According to TASK, neutral O in an interstitial position (Oᵢ) in TiAl₇ (Fm-3m) (supercell of 32 atoms) has a density of states within about 0.4 eV of the Fermi level of 0.450 states/eV per atom. At the WC level, a neutral Ir-on-Ga antisite defect (Ir_Ga) (site 1 of 2) in MgScIr₄Ga₂ (P4/mmm) (supercell of 32 atoms) shows a density of states within about 0.4 eV of the Fermi level of 0.388 states/eV per atom. At the HSE06 level, Sr₆HfO₈ (Fm-3m) shows a calculated band gap of 4.95 eV. According to PBEsol, V₄GaGeC₂ (11-20) (P-6m2) (4.4 Å thin film) has a work function of 3.98 eV. At the PBEsol level, a neutral Cu-on-Ge antisite defect (Cu_Ge) in Cu₂CdGeSe₄ (Pc) (32-atom simulation cell, with respect to the elemental phases) shows a defect formation energy of 0.91 eV. According to r²SCAN+rVV10, ZrSnSe4 (C2/m) has a density of states within about 0.2 eV of the Fermi level of 0.176 states/eV per atom. At the r²SCAN level, Cd₃HgS₂Se₂ (R3m) shows an energy of formation of -0.64 eV/atom. According to HSE03+SOC, Cs₂NaVO₄ (010) (P2₁/m) (15.3 Å thin film) has an ionization energy of 5.97 eV. According to HSE06, ordered Sn₀.₂₅Si₀.₂₅Ge₀.₅ (110) (Imm2) (film thickness: 7.8 Å, termination: H) has an ionization energy of 5.19 eV. According to r²SCAN+D3(BJ)-ATM, Ba₂LaRuS₂O₄ (I4/mmm) (remark: not the ground state) has a net moment of 0.30 μB/atom. At the HISS level, RbHgSbSe₃ (001) (P2₁/c) (12.6 Å thin film) shows an ionization energy of 4.87 eV. At the r²SCAN+rVV10 level, Mn incorporated on the Li sublattice (Mn_Li) in antifluorite Li₂O (1 of 32 replaced) shows a largest spin moment on one atom of 3.674 μB.